Computed values

Compound	Space group	System	Functional	Average volume per atom [Å³/atom]
SrCaNCl	P-3m1	-	SG4	20.6
Hg3STe2	P63mc	-	r2SCAN	32.3
Hf2Zr2As	P-3m1	-	HSEsol	21.7
LaNiGa3	I4mm	-	HSE06	18.8
Sc2GaAlN4	P3m1	-	PBEsol	12.5
Hf2NbSb	P4/mmm	-	rVV10	21.3
boron antimonide	P63mc	-	PBEsol	17.9
GeSi3	P2/m	-	LDA	20.3
AlB5N6	P3m1	under an applied pressure of 5 GPa	PBEsol	6.5
Fr2AgGaF6	Fm-3m	+0.75% isotropic strain within the (111) plane	HSE06	18.4
9R-barium metasilicate	-	+1.2% isotropic strain within the (11-20) plane	rigid-ion Morse (force field)	12.5
Be5Sc	P6/mmm	-	PBEsol	10.2